Calculated properties

When an isolated [110] nanowire with a diameter of 0.41 nm, made of TaP (tantalum phosphide) in I41md (4 atoms per repeat, as Ta2P2, 300 K, current along the wire) is calculated with r²SCAN (remark: not checked against measurements; magnetic here, unlike the bulk, perhaps spuriously), the Sharvin conductance is 2.00 G₀, the ballistic Landauer conductance per cross-sectional area G/A is 1.16 ×10¹⁵ S/m², the per-area ballistic conductance ratio (G/A)/(G/A)_bulk is 21.4, the σ/σ_bulk in the constant relaxation time approximation with τ = τ_bulk is 31.3 and the proportion of the ballistic conductance G_bal in the spin channel with the higher transmission is 50 %.
We ran RPBE on rescaled r²SCAN geometries on a free-standing 1.06 nm diameter [100] nanowire of MoSi2 in I4/mmm (21 atoms per repeat, as Mo7Si14, 300 K, current along the wire) (remark: not checked against measurements; functionals differ widely on its moments; its moments gain little, and may vanish with more k-points) and found that its conductance in the ballistic limit (Fermi energy shifted by -0.2 eV) is 7.99 G₀, its conductance in the ballistic limit (Fermi energy shifted by -0.1 eV) is 7.66 G₀, its conductance in the ballistic limit (Fermi energy shifted by +0.1 eV) is 5.41 G₀ and its conductance in the ballistic limit (Fermi energy shifted by +0.2 eV) is 6.06 G₀.
We ran PBEsol + non-self-consistent spin-orbit coupling on rescaled r²SCAN geometries on an isolated [100] nanowire with a diameter of 0.57 nm, made of WSi2 (tungsten silicide) in I4/mmm (6 atoms per repeat, as W2Si4, 300 K, current along the wire) (remark: not checked against measurements; partly reconstructed from the ideal cut; very sensitive to the Fermi level) and found that its Sharvin conductance is 1.37 G₀, its ballistic Landauer conductance per cross-sectional area G/A is 0.424 ×10¹⁵ S/m², its per-area ballistic conductance ratio (G/A)/(G/A)_bulk is 3.23 and its σ/σ_bulk in the constant relaxation time approximation with τ = τ_bulk is 1.72.
We ran PBEsol on rescaled r²SCAN geometries on an isolated [110] nanowire with a diameter of 1.04 nm, made of W in Im-3m (24 atoms per repeat, 300 K, current along the wire) (remark: not checked against measurements) and found that its conductance in the ballistic limit (Fermi energy shifted by -0.2 eV) is 9.23 G₀, its conductance in the ballistic limit (Fermi energy shifted by -0.1 eV) is 8.19 G₀, its conductance in the ballistic limit (Fermi energy shifted by +0.1 eV) is 7.54 G₀ and its conductance in the ballistic limit (Fermi energy shifted by +0.2 eV) is 6.55 G₀.
When an isolated [100] nanowire with a diameter of 0.8 nm, made of TaAs (tantalum arsenide) in I41md (10 atoms per repeat, as Ta5As5, 300 K, current along the wire) is calculated with PBEsol on rescaled r²SCAN geometries (remark: not checked against measurements), the conductance in the ballistic limit (Fermi energy shifted by -0.2 eV) is 2.33 G₀, the conductance in the ballistic limit (Fermi energy shifted by -0.1 eV) is 2.01 G₀, the conductance in the ballistic limit (Fermi energy shifted by +0.1 eV) is 2.92 G₀ and the conductance in the ballistic limit (Fermi energy shifted by +0.2 eV) is 3.95 G₀.
When an isolated [001] nanowire with a diameter of 0.65 nm, made of intermetallic CuAl2 in I4/mcm (11 atoms per repeat, as Al7Cu4, 300 K, current along the wire) is calculated with RPBE on rescaled r²SCAN geometries (remark: not checked against measurements; partly reconstructed from the ideal cut), the conductance in the ballistic limit (Fermi energy shifted by -0.2 eV) is 2.81 G₀, the conductance in the ballistic limit (Fermi energy shifted by -0.1 eV) is 2.98 G₀, the conductance in the ballistic limit (Fermi energy shifted by +0.1 eV) is 2.11 G₀ and the conductance in the ballistic limit (Fermi energy shifted by +0.2 eV) is 0.773 G₀.
We ran r²SCAN on a free-standing 0.75 nm diameter [100] nanowire of TiSi2 in Fddd (with a the shortest axis and c the longest, 15 atoms per repeat, as Ti5Si10, 300 K, current along the wire) (remark: not checked against measurements; partly reconstructed from the ideal cut) and found that its conductance in the ballistic limit (Fermi energy shifted by -0.2 eV) is 2.55 G₀, its conductance in the ballistic limit (Fermi energy shifted by -0.1 eV) is 2.39 G₀, its conductance in the ballistic limit (Fermi energy shifted by +0.1 eV) is 1.43 G₀ and its conductance in the ballistic limit (Fermi energy shifted by +0.2 eV) is 1.29 G₀.
We ran RPBE on rescaled r²SCAN geometries on an isolated [111] nanowire with a diameter of 0.59 nm, made of Al in Fm-3m (12 atoms per repeat, 300 K, current along the wire) (remark: not checked against measurements; partly reconstructed from the ideal cut) and found that its conductance in the ballistic limit (Fermi energy shifted by -0.2 eV) is 0.974 G₀, its conductance in the ballistic limit (Fermi energy shifted by -0.1 eV) is 0.120 G₀, its conductance in the ballistic limit (Fermi energy shifted by +0.1 eV) is 0.232 G₀ and its conductance in the ballistic limit (Fermi energy shifted by +0.2 eV) is 2.02 G₀.
We ran RPBE on rescaled r²SCAN geometries on an isolated [100] nanowire with a diameter of 0.59 nm, made of intermetallic IrAl in Pm-3m (6 atoms per repeat, as Al3Ir3, 300 K, current along the wire) (remark: not checked against measurements; functionals differ widely on its moments; its moments gain little, and may vanish with more k-points) and found that its conductance in the ballistic limit (Fermi energy shifted by -0.2 eV) is 4.30 G₀, its conductance in the ballistic limit (Fermi energy shifted by -0.1 eV) is 4.40 G₀, its conductance in the ballistic limit (Fermi energy shifted by +0.1 eV) is 4.36 G₀ and its conductance in the ballistic limit (Fermi energy shifted by +0.2 eV) is 3.83 G₀.
When an isolated [111] nanowire with a diameter of 0.49 nm, made of Ta in Im-3m (3 atoms per repeat, 300 K, current along the wire) is calculated with RPBE on rescaled r²SCAN geometries (remark: not checked against measurements; functionals differ widely on its moments), the conductance in the ballistic limit (Fermi energy shifted by -0.2 eV) is 3.93 G₀, the conductance in the ballistic limit (Fermi energy shifted by -0.1 eV) is 3.47 G₀, the conductance in the ballistic limit (Fermi energy shifted by +0.1 eV) is 3.58 G₀ and the conductance in the ballistic limit (Fermi energy shifted by +0.2 eV) is 4.04 G₀.
When an isolated [010] nanowire with a diameter of 0.43 nm, made of NiSi (nickel silicide) in Pnma (4 atoms per repeat, as Ni2Si2, 300 K, current along the wire) is calculated with RPBE on rescaled r²SCAN geometries (remark: not checked against measurements; gapped, so only thermal carriers conduct and the value is very unsure), the Sharvin conductance is 0.0512 G₀, the ballistic Landauer conductance per cross-sectional area G/A is 0.0270 ×10¹⁵ S/m², the per-area ballistic conductance ratio (G/A)/(G/A)_bulk is 0.0479 and the σ/σ_bulk in the constant relaxation time approximation with τ = τ_bulk is 0.0246.
When an isolated [2-1-10] nanowire with a diameter of 0.79 nm, made of VSi2 (vanadium silicide) in P6222 (18 atoms per repeat, as V6Si12, 300 K, current along the wire) is calculated with RPBE on rescaled r²SCAN geometries (remark: not checked against measurements; partly reconstructed from the ideal cut; functionals differ widely on its moments; very sensitive to the Fermi level), the Sharvin conductance is 2.90 G₀, the ballistic Landauer conductance per cross-sectional area G/A is 0.442 ×10¹⁵ S/m², the per-area ballistic conductance ratio (G/A)/(G/A)_bulk is 1.06 and the σ/σ_bulk in the constant relaxation time approximation with τ = τ_bulk is 1.48.